DFT results

Task: estimate the DFT (PBEsol) result for Al$_{4}$PSb$_{3}$ (Pmm2) (+2% biaxial strain in the (001) plane).
Answer: effective mass of electrons 0.19 mₑ

Q: What does DFT (r2SCAN) give for HfZrGe$_{2}$O$_{8}$ (C222) (on the lattice of HfZrTi2O8)?
A: The effective mass of electrons is 0.55 mₑ.

Task: estimate the DFT (LDA) result for RbGeI3 (P21/m).
Answer: effective mass of electrons 0.56 mₑ

Q: What does GLLB-SC give for ZnHgS$_{2}$ (R3m)?
A: The effective mass of electrons is 0.11 mₑ.

Task: estimate the DFT (PBEsol) result for Mg$_{4}$ZnO$_{5}$ (R$\bar{3}$m).
Answer: effective mass of electrons 0.36 mₑ

Q: What does DFT (r2SCAN) give for GeSi$_{7}$C$_{8}$ (R3m) (-0.8% biaxial strain in the (0001) plane)?
A: The effective mass of electrons is 0.51 mₑ.

Task: estimate the revPBE result for ScGaN$_{2}$ (R$\bar{3}$m).
Answer: effective mass of electrons 0.52 mₑ

Task: estimate the DFT (r2SCAN) result for BaSrTi$_{2}$O$_{6}$ (BST50) (Fm$\bar{3}$m) (+1% biaxial strain in the (001) plane).
Answer: effective mass of electrons 0.64 mₑ

Task: estimate the WC result for InGaAlP$_{3}$ (P3m1) (+2% biaxial strain in the (0001) plane).
Answer: effective mass of electrons 0.11 mₑ

Task: estimate the DFT (PBEsol) result for YLuO$_{3}$ (R3c) (+0.75% uniaxial strain along [11-20]).
Answer: effective mass of electrons 0.44 mₑ

Q: What does optB86b-vdW give for Pb$_{2}$ZrTiO$_{6}$ (PZT 50/50) (I4/m) (remark: doubtful)?
A: The effective mass of electrons is 0.81 mₑ.

Q: What does BLYP give for BaSr$_{2}$Cl$_{6}$ (P$\bar{6}$) (-4.5% biaxial strain in the (0001) plane, other dimensions held)?
A: The effective mass of electrons is 0.57 mₑ.

Task: estimate the PBE+D3(BJ) result for MgZrO3 (P4mm).
Answer: effective mass of electrons 0.47 mₑ

Task: estimate the DFT (PBEsol) result for Ba3P4 (Fdd2) (remark: doubtful).
Answer: effective mass of electrons 0.85 mₑ

Q: What does DFT (PBE) give for AlGaP$_{2}$ (P$\bar{4}$m2) (remark: doubtful)?
A: The effective mass of electrons is 0.48 mₑ.

Q: What does GLLB-SC give for vacancy-ordered double perovskite cesium tin(IV) chloride (+2.4% biaxial strain in the (001) plane)?
A: The effective mass of electrons is 0.77 mₑ.

Q: What does DFT (PBEsol) give for TiSi$_{2}$GeO$_{8}$ (P$\bar{1}$) (at 12 GPa) (remark: doubtful)?
A: The effective mass of electrons is 2.02 mₑ.

Q: What does DFT (PBEsol) give for Ge$_{3}$Si$_{3}$N$_{8}$ (Pm) (+3% shear strain between [100] and [010])?
A: The effective mass of electrons is 0.37 mₑ.

Q: What does DFT (PBEsol) give for Ba$_{2}$CaTi$_{3}$O$_{9}$ (P$\bar{3}$m1) (on the lattice of Ba2SrTi3O9)?
A: The effective mass of electrons is 0.56 mₑ.

Task: estimate the MS2 result for MgCdSn2O6 (R3) (at 8 GPa).
Answer: effective mass of electrons 0.24 mₑ

Task: estimate the DFT (PBE) result for RbSnBr$_{3}$ (rubidium tin bromide) (Pm$\bar{3}$m) (+1% biaxial strain in the (111) plane, other dimensions held).
Answer: effective mass of electrons 0.14 mₑ

Q: What does r²SCAN+rVV10 give for monoclinic zirconium dioxide (P2$_{1}$/c)?
A: The effective mass of electrons is 1.42 mₑ.

In the lab, GaP0.25As0.75 (alloy, F-43m) shows an electron mass of 0.15 m_e (5.7e+18 carriers per cm³, 300 K, n-type, reflectivity and Faraday rotation).
Task: estimate the TASK result for Ga$_{4}$PAs$_{3}$ (P3m1).
Answer: effective mass of electrons 0.16 mₑ

Task: estimate the DFT (PBE) result for Sn3SiO8 (P3m1).
Answer: effective mass of electrons 0.35 mₑ

Task: estimate the DFT (LDA) result for In$_{3}$Ga$_{2}$AlN$_{6}$ (Cm) (+1% uniaxial strain along [001], other dimensions held).
Answer: effective mass of electrons 0.08 mₑ

Task: estimate the DFT (PBE) result for GeSi$_{2}$ (Cm) (+1.6% uniaxial strain along [010]) (remark: doubtful: the gap is so narrow that the bands may be inverted).
Answer: effective mass of electrons 0.25 mₑ

Task: estimate the DFT (PBEsol) result for Al$_{7}$Te$_{10}$ (R32).
Answer: effective mass of electrons 0.77 mₑ

Q: What does DFT (PBE) give for Zn$_{2}$SnGeN$_{4}$ (Pc) (+1.5% uniaxial strain along [001]) (remark: doubtful: the differences between the cells may be largely numerical noise or rounding)?
A: The effective mass of electrons is 0.09 mₑ.

Task: estimate the WC result for MgZnO2 (P3m1) (+2% biaxial strain in the (10-10) plane).
Answer: effective mass of electrons 0.23 mₑ

Task: estimate the DFT (PBE) result for TiSiO$_{4}$ (titanium orthosilicate) (F$\bar{4}$3m) (remark: doubtful).
Answer: effective mass of electrons 3.79 mₑ

Task: estimate the WC result for ScGaAl2N4 (P4mm) (remark: doubtful).
Answer: effective mass of electrons 0.23 mₑ

Q: What does DFT (PBE) give for Hf$_{2}$ZrGeO$_{8}$ (P$\bar{4}$m2)?
A: The effective mass of electrons is 0.36 mₑ.